Q: What does DFT-PBEsol give for a sheet of MgI2 (-0.8% uniaxial strain in its plane, at right angles to a shortest lattice vector)?
A: The E<sub>vac</sub> − E<sub>VBM</sub> is 6.33 eV.